PtSbTe (P2_13), (001) face, 9.8 Å slab
functional: HSE06
remark: doubtful: it includes the strain energy of another functional's geometry
surface energy: 0.37 J/m2

Ta5Cu (C2/m), (110) face, 9.6 Å slab
functional: SevenNet-l3i5 (machine-learned potential)
surface energy: 2.32 J/m2